* freestanding rutile-type TiO2 (P42/mnm) nanosheet with (110) faces and a thickness of 6 cation layers, 2×1 cell, bare, 2 Ga on Ti sites and 1 O vacancy per 38 Å² cell, dopants in the middle layers: r2SCAN on r2SCAN+rVV10 geometries (remark: not checked against measurements) solution energy (taking up β-Ga2O3 and giving off rutile TiO2) 0.900 eV per Ga, magnitude of the dopant-induced change in the vacuum potential step across the slab 0.37 eV
* free-standing wz-ZnO(10-10) (bulk space group P6_3mc, thickness of 6 cation layers), 2×1 cell, bare, 1 Ga on Zn sites and 1 N on O sites per 34 Å² cell, dopants in the outermost cation layer: one-shot HSE06 on r2SCAN+rVV10 orbitals and geometries (remark: not checked against measurements) solution energy (taking up β-Ga2O3 and NH3 and giving off wurtzite ZnO and H2O) 0.545 eV per Ga